First-principles data

With HSE06 on r2SCAN geometries, we obtain for an O atom (neighbours Ga at 1.88 Å (which has 4 O), Ga at 1.89 Å (4 O), In at 2.17 Å (5 O); H at 2.22 Å; 2.22 Å from the defect) at interstitial H (charge 0; as H on metal; nearest metals Zn at 1.8 Å, Ga at 2.1 Å, Ga at 2.4 Å, Ga at 2.6 Å and Ga at 3.3 Å) in amorphous InGaZnO4 cooled from the melt at 3 K/ps (remark: a learned potential made the glass; the structure isn't a minimum in HSE06; this form is never the stable one in HSE06) an isotropic ¹⁷O hyperfine coupling of -36.1 MHz, a principal ¹⁷O hyperfine value (smallest in size) of -22.1 MHz, a principal ¹⁷O hyperfine value (middle in size) of -22.3 MHz and a principal ¹⁷O hyperfine value (largest in size) of -63.8 MHz.